Computed values

1. subsurface interstitial F under the Ni/Si-terminated NiSi(111) surface, axes b < a < c, the most weakly bound atom of an adsorbed layer of 5.2 F atoms/nm² (4 per cell), with the others left on the surface, most stable site 2.15 to 4.3 Å deep: rev-vdW-DF2 max. host atom displacement (combined effect of all F in the cell) 1.13 Å, E$_{strain}$ of the host lattice (whole cell, due to all F atoms) 2.23 eV
2. Ru at the Mo/α-Al$_2$O$_3$ coincidence phase boundary, (110) plane of Mo against the Al-terminated (0001) plane of α-Al$_2$O$_3$, substituting for Mo 1.7 Å from the interface plane, one solute atom per 0.77 nm², matched at 11:4 surface cells, rotated by 7.1°, Al$_2$O$_3$ strained by 2.4% and -3.9%: r2SCAN (remark: not checked against measurements; an idealized interface, with no sites tried inside the Al2O3; the cell's two interfaces act on each other across the thin layer) E$_{seg}$ vs. substitutional solute in bulk Mo (E$_{seg}$ < 0: segregation favored) -0.74 eV
3. oxygen interstitial in the subsurface region of Al$_3$Ta(110) (Al-terminated), areal oxygen concentration 1.4 nm⁻², lowest-energy configuration with the atom 2.15–4.3 Å below the surface: rev-vdW-DF2 (remark: this method missed its lab check on pure metals) O absorption energy relative to H$_2$O(g) − H$_2$(g) (negative if exothermic) 0.48 eV, energy with respect to surface-adsorbed O 2.11 eV
4. Al(C$_2$H$_5$)$_3$F* → Al(C$_2$H$_5$)$_2$F* + C$_2$H$_5$* on Al/Rh-terminated RhAl(110): harmonic transition-state theory on optB88-vdW//rev-vdW-DF2 (remark: the same calculation in rev-vdW-DF2 missed its lab check on barriers) log10(k$_{rev}$/s⁻¹) at 300 °C, per site at unit coverages 6.5
5. gas-phase dissociative ionization e⁻ + PGMEA → CH3OCH2C(CH3)OC(O)CH3⁺ + H + 2 e⁻, parent molecule: 1-methoxy-2-propyl acetate: PBE0-D3(BJ)//ωB97X-D3(BJ) thermochemical reaction threshold ΔE(0 K) 10.24 eV
6. cubic Rh in No. 225, unsupported 0.88-nm-thick nanosheet with (111) faces, made, 4-atomic-layer-thick film: RPBE on rescaled r2SCAN geometries (remark: not checked against measurements) formation energy per atom relative to the parent bulk crystal at 0 K 0.361 eV/atom, effective surface energy γ$_{eff}$ at 0 K (excess energy per nominal area) 1.80 J m⁻²
7. hexagonal NbSi$_2$ in No. 180, nickel-for-silicon substitution: LAK + defect scattering theory (remark: not checked against measurements) orientationally averaged specific residual resistivity (dilute limit) 53.7 μΩ cm per at.%
8. gas-phase reaction Si(CH3)3(NHSi(CH3)3) + Si(O)(OSiH3)2 → Si(CH3)3(NHSi(OSiH3)2(OSi(CH3)3)), second reactant: a molecular model of a silanone, which is an Si=O; surface modeled: silica: r2SCAN-D4//ωB97X-D3(BJ) (remark: not checked against measurements) molar reaction enthalpy Δ$_r$H at T = 298 K -336.4 kJ/mol
9. the gas-phase dissociative ionization e⁻ + AsH(iPr) → As(iPr)⁺ + H + 2 e⁻: ωB97M-V//ωB97X-D3(BJ) (remark: not checked against measurements) thermochemical reaction threshold ΔE(0 K) 10.75 eV
10. S substituting for Si at the coincidence interface of tetragonal MoSi2(110) with Ti(0001), interfacial solute density of one atom per 0.71 nm², 4:9 surface cells in coincidence at 0.1°, titanium layer strained by 2.8% and 2.5%: RPBE (remark: the same calculation in r2SCAN missed its lab check; an idealized interface, with no sites tried inside the Ti; a lower structure may exist; a lower, rearranged form isn't counted; the conductor would break within itself first) Rice-Wang change in work of separation per solute atom, solute on the MoSi$_2$ fracture surface (negative if embrittling) -0.88 eV
11. gas-phase reaction [NbCl5]2 → 2 NbCl5: a collision-limit estimate on PBE0-D3(BJ) (remark: not checked against measurements; at the collision or kT/h limit) log10(k∞,max/s⁻¹) at 200 °C 13.0, log10(k∞,max/s⁻¹) at 300 °C 13.1
12. non-crystalline In–Ga–Zn oxide with [In]:[Ga]:[Zn] = 2:2:1, Ga atom (bonded to 4 O; 3.35 Å from the defect) at interstitial H (charge -1; as H on metal; nearest metals In at 1.7 Å, Ga at 2.5 Å, Ga at 2.6 Å, Zn at 3.2 Å and Ga at 3.3 Å): r2SCAN (remark: not checked against measurements; a learned potential made the glass; usually not the lowest form at this charge; includes a lasting rearrangement of the glass; without the cell's charged background, about 0.2 eV higher per unit of positive charge; with the core hole its sign may differ) initial-state chemical shift of the Ga 1s binding energy from its mean in the defect-free film -0.33 eV, Ga 1s binding energy shift without final-state effects, relative to the same atom in the absence of the defect -0.09 eV
13. single Ru-for-Si substitution 2.3 Å deep in the Mo/Si-terminated (110) slab of tetragonal MoSi$_2$: rev-vdW-DF2 h_Ru above the clean-surface top atomic plane -2.10 Å, distance of Ru from the ideal lattice position 0.21 Å, minimum Ru–Mo interatomic distance 2.45 Å, minimum Ru–Si interatomic distance 2.56 Å, net Bader charge of Ru -0.47 e, maximum displacement of the host atoms 0.16 Å
14. Si(100)-(2×1):H with H–Si–Si–H dimers, surface Si atom (bonded to H and 2 Si, and to S of the adsorbate; 0.1 Å above the adsorbate-free surface's top heavy atom) beside reacted COS (inserted into a surface Si-Si bond), adsorbed at a surface density of 0.85 × 10¹⁴ per cm²: r2SCAN on r2SCAN+rVV10 geometries (remark: other products may be lower) Si Bader charge (ground state) 1.18 e, q$_{Bader}$(Si) with the core hole (hole charge included) -0.08 e
15. monoclinic InGaZnO$_4$ in No. 10, fluorine in an interstitial position, Ga and Zn ordered in rows, charge -1, atom: O with 2 Ga at 1.83 to 2.02 Å and 2 Zn at 2.07 to 2.08 Å, 2.4 Å from the defect: HSE06 ΔSCF on r2SCAN geometries (remark: such values missed their lab check) O 1s core-level shift relative to the same site in the perfect crystal -0.72 eV, O 1s BE shift referenced to the mean over O sites in the pristine host -0.66 eV
16. A-La$_2$O$_3$, vanadium-for-lanthanum substitution, ground-state configuration in each charge state: HSE06 (remark: the supercell may bias an open shell's anisotropy; not checked against measurements) min eig(P$_{ij}$), elastic dipole tensor, q = +1, E$_F$ − E$_{VBM}$ = 0 (positive for expansion) -7.1 eV, elastic dipole tensor, middle principal component, q = +1, E$_F$ at VBM, positive if the defect expands the lattice -6.3 eV, largest principal elastic dipole component, q = +1, Fermi level referenced to and set at the VBM (positive sign for lattice dilation) 3.9 eV
17. the gas-phase dissociative ionization e⁻ + GaF2(OH) → GaF(OH)⁺ + F + 2 e⁻: PBE0-D3(BJ)//ωB97X-D3(BJ) (remark: not checked against measurements) thermochemical reaction threshold ΔE(0 K) 13.57 eV
18. an interstitial N2 molecule in amorphous In-Ga-Zn oxide (In:Ga:Zn = 4:1:1), at a site beside a void where it rests at charge 0 as an N2 molecule, with N bonded to no metal, and N bonded to no metal, Fermi level at the conduction band minimum, against N2 gas: HSE06 (relaxed in HSE06) (remark: a learned potential made the glass; not checked against measurements; without dispersion; one site in one model) formation energy in charge state 0 0.82 eV
19. methylated amorphous SiO2 (a model of SiOCH), with 2.8 Si-CH3 and 1.4 OH per nm², reaction O-[C4H12NSi]* + MoCl5 → O-MoCl4* + [C4H12NSi]Cl at a full inhibitor layer of bis(dimethylamino)dimethylsilane (bound by SiMe2(NMe2)2 + H* → SiC4H12N* + C2H7N; 0.7 per nm²), 1.45 nm² cell: HSE06-D3(BJ)//r2SCAN+rVV10 (remark: not checked against measurements; one patch of a glass that a learned potential made; the slab may have a lower form) E$_{TS}$ relative to the separated reactants 2.04 eV, reaction energy to the adsorbed products, relative to the separated reactants -0.80 eV, reaction energy to the fully separated products, referenced to the separated reactants -0.05 eV
20. imidazole adsorbed on TiN(111), with a full layer of O in the places of the next N, coverage 1.08 per nm², intact: r2SCAN+rVV10 (remark: an idealized termination; a bond of the surface opens) q$_{ads}$ (Bader, net) 0.16 e, ΔΦ -3.44 eV
21. non-crystalline In–Ga–Zn oxide with [In]:[Ga]:[Zn] = 2:3:1, O atom (bonded to 1 In, 1 Ga and 1 Zn at 1.80 to 2.16 Å), defect-free quenched configuration #1: r2SCAN with semicore states (remark: such values missed their lab check; a learned potential made the glass) nuclear quadrupole coupling constant C_Q of ¹⁷O 4.20 MHz
22. the gas-phase ligand exchange Ru(Me-amd)2(CO)2 + AlH3 → RuH(Me-amd)(CO)2 + AlH2(Me-amd), Me-amd: N,N'-dimethylacetamidinate: ωB97X-D3(BJ) R_Ru–N (reacting bond in reactant 1) 2.09 Å, Ru–N Mayer bond order in the first reactant (reacting bond) 1.02, Hirshfeld partial charge on the Ru atom of the first reactant 0.42 e, R_Al–H (reacting bond in reactant 2) 1.59 Å, Mayer bond index for the Al-H bond that reacts in the second reactant 0.95, Al Hirshfeld charge (reactant 2) 0.49 e
23. adsorbed F atom on Si-terminated t-WSi$_2$(112): detailed balance with unit sticking on r2SCAN+rVV10//rev-vdW-DF2 (remark: the same calculation in rev-vdW-DF2 missed its lab check on binding energies) base-10 logarithm of the desorption rate constant in s⁻¹ at 200 °C -44.6, base-10 logarithm of the desorption rate constant in s⁻¹ at 300 °C -34.3, base-10 logarithm of the desorption rate constant in s⁻¹ at 400 °C -27.0
24. shorted Hf$_{0.5}$Zr$_{0.5}$O$_2$-based FeCAP (Pca21 phase, (111) orientation) with VN(111) electrodes terminated by vanadium, 6 cation planes thick, ordered alloy, rock-salt VN strained to fit the film, abrupt single-domain model, polarization counted from cubic fluorite, at the interface that the polarization points toward: r2SCAN+rVV10 (remark: not checked against measurements; the electrode is strained by up to 6.9%; an electrode reconstructed) areal density of contacts between oxygen in the film and vanadium in the electrode 19.9 per nm², minimum distance between O in the film and V in the electrode 1.97 Å, mean interfacial bond length between film O and electrode V 2.06 Å, areal density of contacts between hafnium in the film and vanadium in the electrode 15.5 per nm², minimum distance between Hf in the film and V in the electrode 2.72 Å, mean interfacial bond length between film Hf and electrode V 3.33 Å